At the MACE-MPA-0 (machine-learned potential) level, ordered In₀.₅Al₁.₅NP [P3m1, trigonal] shows a shear modulus (VRH average) of 40.05 GPa, a Hill-averaged Young's modulus of 105.9 GPa, an elastic constant C11 of 140.3 GPa, an elastic constant C12 of 65.25 GPa, an elastic constant C13 of 72.33 GPa and an elastic constant C33 of 207.3 GPa. According to mBEEF, Pt₂NiAl₃ [R3m, rhombohedral] (+1% biaxial strain in the (11-20) plane) has a density of electronic states g(E) within roughly 0.2 eV on either side of the Fermi level of 0.452 states/eV per atom. At the EV93 level, ordered Sr₀.₅Ca₀.₅S [P4/mmm, tetragonal] (-1.5% biaxial strain in the (001) plane) shows a calculated energy band gap of 2.89 eV. At the rVV10 level, elemental fluorine [P6₃/m, hexagonal] (at 4 GPa) (remark: doubtful: two programs disagree under rVV10) shows a calculated minimum vertical band gap of 2.619 eV.